Computed values

antiperovskite Ca3SnO [Pm-3m]
functional: CHGNet 0.3.0 (machine-learned potential)
remark: without LO-TO splitting
highest optical phonon frequency at Γ: 145 cm-1